Crystal, Symmetry, Method, min. optical phonon freq. at Γ (imag. as negative) [1/cm]
HfNbZrS6, R3, rVV10, 60.14